DFT results

Within r2SCAN, monoclinic barium palladium hydride BaPdH (space group P21/c) is found to have a calculated density of 5.97 g/cc, an energy above the convex hull of competing phases of 61 meV per atom, an atomisation energy per atom of 3.40 eV/atom and a density of states at the Fermi energy of 0.03 per eV per atom.
Within DD-RSH-CAM, rhombohedral lithium magnesium hydride LiMgH3 (space group R3c) is found to have a calculated bandgap of 6.40 eV.
GaAs grown at 900 °C (anion share 0.7) with Be at a doping level of 10^20.65 cm⁻³ was studied in VASP (PBEsol with hybrid band edges), where its log10 hole carrier concentration (cm-3) equals 20.29 and its supersaturation expressed as a chemical potential difference equals 0.0368 eV.
orthorhombic yttrium ruthenium tin carbide Y2Ru2SnC (space group Immm) was studied in r2SCAN, where its formation energy equals -0.46 eV/atom.
(Ga, Sn)-codoped Ge (N_Ga = 10^20.44 cm⁻³, N_Sn = 10^20 cm⁻³, T_growth = 900 °C) was studied in HSE (25% exact exchange in Si, 33% in Ge) defect energies with mass action, where its log10 hole carrier concentration (cm-3) equals 20.44.
Within r²SCAN+rVV10, La2IrSi (space group I4/mmm) (no spin) is found to have a formation energy of -0.51 eV/atom.
orthorhombic potassium ferrate(V) (space group Fmm2) was studied in r²SCAN+U, where its formation energy equals -1.50 eV/atom.
orthorhombic niobium copper boride NbCuB (space group Cmcm) was studied in r2SCAN, where its volume per atom equals 11.6 A^3/atom.